Within SevenNet-l3i5 (machine-learned potential), GdO$_2$ (space group P4$_2$/mnm) is found to have a relative total energy (C2/m phase taken as zero) of 355.3 meV atom⁻¹.